DFT results

At the r2SCAN on r2SCAN+rVV10 geometries level, a C atom (in C7H19HfN2O; bonded to 3 H and N; 3.9 Å above the adsorbate-free surface's top heavy atom) of the adsorbed product of the step O-Hf(NEtMe)3* + MeOH → O-Hf(NEtMe)2(OMe)* + HNEtMe (earlier: Hf(NEtMe)4 binds at O-H and loses NEtMe as HNEtMe) on (101) face of alpha-cristobalite SiO2 carrying 4.9 hydroxyls per square nanometre as single silanols (θ = 0.61 nm⁻²) (remark: the product may have lower forms) shows a Bader charge of C (ground state) of 0.41 e, a Bader charge of C (with the core hole, counting its charge) of -0.74 e and an adsorbate's gain of Bader electrons with the core hole (which overstates the charge transfer) of 0.09. At the r2SCAN+rVV10 level, isolated Ag atom on substrate-free 1H-WS2 single layer with a same-side S vacancy pair on nearest-neighbour sites of the upper face (transition state for permeation through the layer) shows a deformation energy of the sheet of 6.05 eV. According to r2SCAN with half a core hole, an O atom (neighbours In at 2.02 Å (which has 5 O), In at 2.06 Å (6 O), In at 2.20 Å (6 O)) in amorphous indium gallium zinc oxide with an atomic ratio of In:Ga:Zn = 4:1:1 (undefected host, quenched structure no. 1, broadening width 1 eV, energies corrected to reproduce the experimental peak in ZnO) (remark: not checked against measurements; a learned potential made the glass) has a peak cross-section of the O K-edge absorption (1st of 2 peaks) of 0.92 Mb and a peak cross-section of the O K-edge absorption (2nd of 2 peaks) of 0.98 Mb. According to RPBE//rev-vdW-DF2, the reaction Ti(HCl)NCl* → TiNCl* + HCl* on N/Ti-terminated TiN(100) (remark: freeing the products takes more than this barrier; a reactant or product has no intact minimum) has an activation barrier from the adsorbed reactant of 0.14 eV. At the HSE level, wurtzite-structure GaN containing 16.7 at.% beryllium and 16.7 at.% titanium relative to total cations (unstressed single-domain crystal, disorder represented by a single Ga32Be8Ti8N48 quasirandom cell) (remark: not checked against measurements) shows a piezoelectric constant e33 of 1.14 C/m², a piezoelectric constant e31 of -0.23 C/m², a piezoelectric constant e15 of -0.08 C/m² and a piezoelectric constant e31,f of a clamped film of -0.63 C/m². At the rev-vdW-DF2 level, Ir(cyclo[C(CHCH3)CHCHCHCH])(cod) adsorbed on Si-terminated IrSi(011) (axes b < a < c) (cod: 1,5-cyclooctadiene) (remark: this method missed its lab check; some starts fell apart, so it may be short-lived) shows a formation energy (against Ir(s), CH4(g) and H2(g)) of 13.25 eV. At the a mean-field microkinetic model on rev-vdW-DF2 (worse than guessing on published processes) level, the Ni2Si thermal ALD recipe (substrate: Ni-terminated δ-Ni2Si(100), axis convention: b < a < c, pulse order: NiCl2, SiH4, H2) (doses: 10 Pa for 2 s then 100 Pa for 10 s then 100 Pa for 10 s, with 5 s purges) (remark: this model missed its lab check; growth from the precursor alone may be false; some by-products' volatility is assumed; saturation is unsure, as dense layers rebuild the surface; by-products leave only because the model's crowding weakens their binding; unlimited, CVD-like growth from an endless supply of gas, off the film's composition, with solid NiCl2 favoured; the amount may depend on the film's assumed reach) shows a net Ni growth per cycle (300 °C) of 55 atoms/nm² and a net Si growth per cycle (300 °C) of 110 atoms/nm². At the rev-vdW-DF2 level, detachment of the CCHCHCHCH ring from Ru(cyclo[CCHCHCHCH])(C2H5)(CO)2* on Ru(0001), with the ring and Ru(C2H5)(CO)2 both remaining adsorbed shows a Ru-C distance in the transition state (breaking bond) of 2.92 Å, a magnitude of the transition state's imaginary frequency (rigid slab) of 88 cm-1, a net Bader charge on the adsorbate in the transition state of -1.27 e and a zero-point correction to the forward barrier of -0.05 eV. According to DD-PBE0 on HSE06 geometries, a substitutional Zn impurity at the Si site in sinoite (Si2N2O) (charge 0, spin 1, about C1 symmetry, nucleus: Si with 1 O at 1.61 Å and 3 N at 1.71 to 1.74 Å, 1.74 Å from the atom with the most spin) (remark: the isotropic part lacks core polarization) has an isotropic ²⁹Si hyperfine coupling a of 15.4 MHz and an axial ²⁹Si hyperfine coupling b (A∥ = a + 2b) of 0.17 MHz. At the HSE06+rVV10 on r2SCAN+rVV10 geometries level, one Cu atom on suspended single-layer 1T-TiS2 with a closest-spaced pair of V_S, one per face (remark: not checked against measurements; the empty opening is metastable; assumes that the spin changes freely) shows a barrier to pass through the sheet from its deepest site of 0.85 eV. According to r2SCAN on r2SCAN+rVV10 geometries, an I atom (bonded to Si of the surface; accepting an H bond from N) of reacted HfI4 (split into HfI3 (on N) and I (on Si)) on amorphous Si3N4 (NH2: 4.3 nm⁻², NH: 4.3 nm⁻²) (θ = 0.86 nm⁻²) (remark: one small patch, and a learned potential made the glass; the surface is metastable, as it has a lower form; other products may be lower) has a Bader charge of I (ground state) of -0.58 e, a Bader charge of I (with the core hole, counting its charge) of 0.06 e and an adsorbate's gain of Bader electrons with the core hole (which overstates the charge transfer) of 0.29. According to LDA, Pca2₁ Hf0.5Zr0.5O2 (ε_biax = +1%, (111) film, one Hf16Zr16O64 SQS, monodomain, axes: 1 long, 3 along P (P = 0 in fluorite)) (remark: not checked against measurements) has a piezoelectric constant d33,f of a clamped film (along its normal) of -1.33 pm/V. At the PBEsol ΔSCF on r2SCAN+rVV10 geometries level, an N atom (bonded to C and N, and to Hf of the surface) of intact adsorbed 1,2,4-triazole on hydroxylated m-HfO2(-111) with terminal and bridging OH coverages of 2.3 and 2.3 nm⁻² (θ = 0.76 nm⁻²) (remark: not checked against measurements) shows a core-level N 1s binding-energy shift (relative to N bonded to C and N in gaseous triazole) of -0.42 eV. At the r2SCAN with half a core hole level, an O atom (neighbours Ga at 1.84 Å (which has 4 O), In at 2.19 Å (6 O), In at 2.28 Å (6 O), Zn at 2.35 Å (5 O); 2.68 Å from the defect) at an O vacancy (charge +2; the missing O was bonded to 2 In and 1 Zn; nearest metals Zn at 2.2 Å, In at 2.3 Å, In at 2.7 Å, Zn at 3.2 Å and In at 3.3 Å) in amorphous indium gallium zinc oxide with an atomic ratio of In:Ga:Zn = 5:1:3 (smeared by 1 eV, energy axis anchored to the peak position measured for ZnO) (remark: not checked against measurements; a learned potential made the glass) shows a peak cross-section of the O K-edge absorption (1st of 2 peaks) of 1.62 Mb and a peak cross-section of the O K-edge absorption (2nd of 2 peaks) of 0.86 Mb. According to PBEsol ΔSCF on r2SCAN+rVV10 geometries, a surface Si atom (bonded to 3 Si, and to N of the adsorbate; 0.5 Å below the adsorbate-free surface's top heavy atom) beside intact adsorbed benzotriazole on bare Si(100), with buckled dimers (p(2×2)) (coverage 0.85 per nm²) (remark: its lab check passed, but had no case like this) has a core-level Si 2p3/2 binding energy (from the vacuum level of the adsorbate-free surface, calibrated to one measured line) of 105.16 eV and a core-level Si 2p3/2 binding-energy shift (relative to the substrate's own line) of 0.82 eV. At the HSE level, a Si dangling bond (backed by two O and one Si) with B in place of the Si near the interface of SiO2 on Si(110) (distance from interface 1 into the amorphous SiO2: 1.4 Å) (remark: one site in one model; shallow levels aren't counted) shows a stable charge across the gap of Si of 0.00 e. At the r2SCAN+rVV10 level, the etch reaction Co(s) + 3 CO(g) → Co(CO)3(g) of solid cobalt in P63/mmc shows an overall reaction energy per atom removed of -0.56 eV. At the PBE0-D3(BJ)//ωB97X-D3(BJ) level, dissociative electron capture by gaseous SeBr(NH2) to give Se(NH2) + Br⁻ (remark: not checked against measurements) shows a thermochemical threshold energy at 0 K of -1.11 eV. According to r2SCAN+rVV10, monoclinic (P21/c) HfO2 with Y on 6.25% of the cation sites and compensating vacancies on 1.56% of the O sites (stress-free, one quasi-random Hf30Y2O63 cell) (remark: not checked against measurements) has a mean optical permittivity of 4.52. According to HSE06 on r2SCAN geometries, the monoclinic β polymorph of Ga2O3 (C2/m) with Ga-site Y doping (site fraction 4.17%, dopant density 1.6×10²¹/cm³) (periodic neutral impurity centers of C1h symmetry, 6 O in the first coordination shell, pristine r2SCAN lattice vectors, non-SOC calculation) (remark: not checked against measurements) has a shift of the valence band edge on doping (aligned at the host's cores) of -0.016 eV, a spectral weight kept by the valence band edge of 94 %, a share of the valence band edge on Y of 0.4 %, a shift of the conduction band edge on doping (aligned at the host's cores) of 0.145 eV, a spectral weight kept by the conduction band edge of 94 % and a share of the conduction band edge on Y of 0.9 %. At the r2SCAN + T-matrix and Boltzmann transport level, a substitutional Ni impurity at the C site in zinc-blende SiC (defect charge q = 0, n_def = 1 × 10^20 cm^-3, T = 300 K, RTA solution) (remark: this method missed its lab check; may not be converged in the phonon mesh) shows a phonon frequency (below which 50% of the heat is carried) of 1.9 THz and a phonon mean free path (below which 50% of the heat is carried) of 1400 nm. At the r²SCAN level, an In atom (bonded to 5 O; to 6 O without the defect; 3.39 Å from the defect) at an O vacancy (charge +2; the missing O was bonded to 1 Ga and 2 Zn; nearest metals Zn at 2.1 Å, Zn at 3.1 Å, Zn at 3.3 Å, Zn at 3.4 Å and In at 3.4 Å) in low-density amorphous InGaZnO4 (5.24 g/cm³) (remark: such values missed their lab check, which had only other elements; a learned potential made the glass; includes a lasting rearrangement of the glass) shows a quadrupole coupling C_Q of ¹¹⁵In of -253 MHz and a field-gradient asymmetry η of 0.43. At the r2SCAN-D4/SMD//B3LYP-D4 level, the aqueous cleavage of the Si-O bond of SiF3-OSi(CH3)3 (a cluster model of a silylated oxide or low-k film) by HF with H3O⁺ (3 extra explicit H2O, [preassociated etchant] = 1 M, associative mechanism) (remark: this method missed its lab check) shows a Gibbs energy of the reactant complex relative to the separated reactants (25 °C) of 34.3 kJ/mol, a Gibbs energy of the first transition state relative to the separated reactants (Si-F forms and H transfer, 25 °C) of 54.4 kJ/mol, a Gibbs energy of the first intermediate relative to the separated reactants (adduct, 25 °C) of 34.6 kJ/mol, a Gibbs energy of the second transition state relative to the separated reactants (H transfer, 25 °C) of 31.7 kJ/mol, a Gibbs energy of the second intermediate relative to the separated reactants (adduct, 25 °C) of 27.7 kJ/mol and a Gibbs energy of the third transition state relative to the separated reactants (Si-O forms, 25 °C) of 37.5 kJ/mol. According to ωB97M-V//ωB97X-D3(BJ), C⁺ production from gas-phase CF⁺ by loss of atomic fluorine (remark: not checked against measurements) has a dissociation energy at 0 K of 7.95 eV.